According to r2SCAN, BaLaSr4 (Amm2, no. 38) has an electronic DOS in a window of about ±0.4 eV centered on the Fermi energy of 1.680 states/eV per atom.

At the PBEsol level, Mo2Nb2P7Ta3 (P3m1, no. 156) shows an electronic DOS in a window of about ±0.4 eV centered on the Fermi energy of 0.330 states/eV per atom.